Computed values

With DFT (PBE), we obtain for tetragonal LaInSb [No. 109] (in the unit cell of LaInBi) a density of electronic states g(E) within roughly 0.2 eV on either side of the Fermi level of 0.480 states/eV per atom.